DFT results

compound; symmetry; case; method; remark; result
the reaction cyclo[CH(SiI2)CHCHCHCH]* → cyclo[CH(SiI)CHCHCHCH]* + I* on Si/Ti-terminated Ti5Si3(0001); -; -; rev-vdW-DF2; "not checked against measurements; the surface itself rearranges; the program warned about an electronic state"; reaction energy relative to isolated adsorbed species, without coadsorbate interactions -1.56 eV
anatase TiO2(001) with a terminal hydroxyl coverage of 4.7 OH/nm²; -; reaction O-H* + GaMe3 → O-GaMe2* + CH4 (first ligand exchange), 1.28 nm² slab cell; ωB97M-V//r²SCAN+rVV10; not checked against measurements; "reactant adsorption energy (negative if bound) -0.91 eV; reaction energy ΔE, separated reactants → separated products -1.50 eV; E_rxn at the most stable site found (separated products vs. separated reactants) -2.08 eV; reaction energy excluding product desorption (separated reactants to adsorbed products) -1.72 eV; energy needed to release the adsorbed product into the gas phase 0.22 eV"
F⁻-mediated splitting of SiH2(GeH3)-GeH3 (SiGe model cluster) at its Si–Ge bond under aqueous conditions; -; 1 extra explicit H2O, etchant concentration 1 mol/L, stepwise via adduct; PBE0-D3(BJ)/SMD//B3LYP-D4; "this method missed its lab check; no saddle was found, so a constrained structure stands in for it; with so few waters the separated reactants lie too high, so the etchant seems too reactive"; "Gibbs energy at 25 °C of the second transition state, where the silicon–germanium bond breaks, referenced to infinitely separated reactants 35.7 kJ mol⁻¹; Gibbs energy of the third activated complex (Si-O bond forming) minus the summed Gibbs energies of the individual reactants at 25 °C 44.1 kJ mol⁻¹"
Li and Sc co-doped wurtzite ZnO (4.17% and 4.17% of cation sites, respectively); -; zero stress, single Zn44Li2Sc2O48 SQS, homogeneous polarization switching via the nonpolar h-BN-like phase; r²SCAN+rVV10; "this method missed its lab check; real films switch at far lower fields"; "forward-switching intrinsic Ec, from the steepest gradient of the energy–polarization path 13.2 MV/cm; backward intrinsic coercive field (maximum-slope estimate from the switching path) 13.0 MV/cm"
initially bare Ir(100), after adsorbing 3.4 Br per nm²; -; 1.18 nm² cell; r²SCAN+rVV10; from a provisional projection; "initial mean ICOHP of intact Ir–Ir backbonds, surface Ir later bonded to 1 added Br -1.62 eV; post-modification mean ICOHP of surviving Ir-Ir back bonds at surface Ir bonded to 1 added Br -1.52 eV"
bare Ru(0001); -; ordered monolayer of the phosphonic acid C12H27O3P (R-PO(OH)2 → RPO3H* + ½ H2, R = dodecyl), 3.17 molecules per nm², 1 per cell; optB88-vdW on rev-vdW-DF2 geometries; "this kind of calculation missed its lab check; such changes were mostly too negative; noisy by about 0.05 eV"; ΔΦ -2.04 eV
interstitial H near the interface of orthorhombic Hf0.5Zr0.5O2(100) on amorphous Al2O3; -; 1.4 Å into the orthorhombic Hf0.5Zr0.5O2 from interface 1, bonded to 1 O + 1 Zr at charge +1, bonded to 2 Hf + 1 Zr at charge -2; HSE06; one site in one model; "total spin magnetic moment (q = -1) 0.00 μ_B; nearest-neighbor distance of the H atom, to Hf, charge state -1 1.955 Å; IAO-based partial atomic charge on H at total charge -1 -0.25 e"
MgO; -; nitrogen at the oxygen position paired with boron at the magnesium position, charge +1, spin 1/2, about Cs symmetry, nucleus: N with 1 B at 1.44 Å and 5 Mg at 2.23 to 2.50 Å, part of the defect and with the most spin; HSE06; this charge is never the stable one; "principal component of A(¹⁴N) with the smallest absolute value -16.4 MHz; ¹⁴N A-tensor eigenvalue of intermediate magnitude -18.1 MHz; A(¹⁴N) principal value (largest in magnitude) 92.0 MHz; core contribution to A_iso(¹⁴N) -36.2 MHz"
amorphous In-Ga-Zn-O (In:Ga:Zn = 2:3:1); -; "O atom (bonded to 2 In and 1 Ga; 2.68 Å from the defect) at an O vacancy holding two H (charge 0; as two H on metals; the missing O was bonded to 2 In and 2 Ga; nearest metals Ga at 2.2 Å, In at 2.3 Å, In at 2.4 Å, Ga at 2.5 Å and In at 3.4 Å)"; LAK on r²SCAN geometries; "such values missed their lab check; a learned potential made the glass"; C_Q(¹⁷O) 5.21 MHz
a free-standing (001) film of 6 cation layers cut from monoclinic (P21/c) ZrO2; -; 2×1 cell, bare, doped with 2 Y for Zr and 1 O vacancy per 54 Å² cell, dopants in the middle layers; one-shot HSE06 on r²SCAN+rVV10 orbitals and geometries; "not checked against measurements; the doped film is only metastable"; solution energy E_sol with respect to C-type Y2O3 and monoclinic ZrO2 0.534 eV per Y
SiCl2* → SiCl* + Cl* on C-precovered, Si-terminated Mo3Si(110) (8.9 C/nm²); -; simulation cell of 1.35 nm² in the surface plane; r²SCAN+rVV10//rev-vdW-DF2; "the same calculation in rev-vdW-DF2 missed its lab check on clean surfaces' barriers; the saddle has no imaginary mode on a rigid slab; the surface itself rearranges; may include a further rebuilding of the surface; any barrier to entering the layer is left out"; TS energy vs. gas-phase reactant -1.64 eV
cyclo[CH2CH2CH2CH2CH]* → cyclo[CH2CH2CH2CHCH]* + H* step on η2-CuAl(001) (Al/Cu termination, axes b < c < a); -; -; RPBE//rev-vdW-DF2; -; reaction barrier measured from the adsorbed reactant 1.14 eV
clean (0001) surface of β-Si3N4; -; "O atom (in C12H9Co2O6; bonded to C, and to Si of the surface; O-C 1.32 Å, O-surface Si 1.69 Å; one of 2 alike) of reacted dicobalt hexacarbonyl tert-butylacetylene (split into C12H9Co2O6 (on N and Si) and H (on N)), adsorbed at a surface density of 0.67 × 10¹⁴ per cm²"; PBEsol ΔSCF on r²SCAN+rVV10 geometries; "not checked against measurements; the surface is metastable, as it has a lower form; other products may be lower"; core-level O 1s binding-energy shift (relative to O bonded to C in gaseous CCTBA) -1.64 eV
rutile SnO2; P42/mnm; Zn on Sn's site, charge -1, spin 1/2, about Cs symmetry, nucleus: Zn with 6 O at 2.01 to 2.28 Å, part of the defect, 2.28 Å from the atom with the most spin; r²SCAN on HSE06 geometries; -; "zinc-67 nuclear quadrupole coupling constant (NQCC) 9.58 MHz; local spin population from Voronoi analysis -0.002 electrons"
Si(111), with one H on each top Si atom; -; reaction Si-H* + Zr(NMe2)4 → Si-Zr(NMe2)3* + HNMe2 (ligand exchange on a hydrogen-ended surface), 1.15 nm² cell; r²SCAN+rVV10; not checked against measurements; "E_ads before reaction (negative = bound) -0.62 eV; overall reaction energy ΔE (isolated reactants → isolated products) -0.23 eV; energy change on going from infinitely separated reactants to surface-bound products, before any desorb -0.57 eV; energy change on desorption of the product molecule (adsorbed → gas) 0.34 eV"
OH-covered (0001) face of α-Al2O3 bearing 15.3 bridging OH groups per square nanometre; -; ordered monolayer of the silanetriol C6H3F5O3Si (O-H* + R-Si(OH)3 → O-Si(OH)2R* + H2O, R = pentafluorophenyl); rev-vdW-DF2; "not checked against measurements; the silanes aren't cross-linked; a small difference, which magnifies errors"; differential reaction energy per molecule from 2.56 to 3.41 molecules/nm² (negative = favorable) 0.5 eV